When atomic H on O-precovered Ru(0001) (9.8 O/nm²) (surface cell area 1.02 nm²) is calculated with rev-vdW-DF2, the Bader net charge Q_ads is -0.18 e, the ΔΦ (after minus before adsorption) is -0.03 eV and the top harmonic vibrational frequency of the adsorbed species is 1252 cm⁻¹.
When atomic H on C-precovered Mo(321) (9.0 C/nm²) (surface cell area 1.11 nm²) is calculated with rev-vdW-DF2 (remark: the surface itself rearranges; the search may have missed a lower arrangement of the layer; may include a further rebuilding of the surface), the Bader net charge Q_ads is -0.41 e, the ΔΦ (after minus before adsorption) is 0.05 eV and the top harmonic vibrational frequency of the adsorbed species is 1269 cm⁻¹.
When OH adsorbed on hydroxylated monoclinic HfO2(-111), with 2.3 terminal OH, 2.3 bridging OH and 2.3 H2O per nm² (not dissociated, surface concentration 0.76E14 cm-2) is calculated with r2SCAN+rVV10, the sum of the net atomic Bader charges over the adsorbate is -0.40 e, the adsorption-induced change in vacuum level, ΔE_vac is 0.03 eV and the absolute value of the Hirshfeld magnetic moment on the adsorbate is 0.43 μ_B.
We ran r2SCAN+rVV10 on TiCl₄ on an amorphous InGaZnO₄ film surface with [OH] = 6.9 nm⁻² (not dissociated, surface concentration 0.86E14 cm-2) (remark: one small patch, and a learned potential made the glass; the surface is metastable, as it has a lower form; a bond of the surface opens) and found that its sum of the net atomic Bader charges over the adsorbate is -0.44 e and its adsorption-induced change in vacuum level, ΔE_vac is 0.87 eV.